Computed values

C vacancy near the interface of SiO2 on the (1-100) face of 4H-SiC, 4H-SiC side of interface 2, 0.2 Å deep, O_1Si_3 site
functional: HSE06
remark: one site in one model; the defect moves or rebonds away from this site
M_tot (spin) for charge state +2: 0.00 μ_B
shortest O–Si separation across the vacancy, charge state +2: 1.82 Å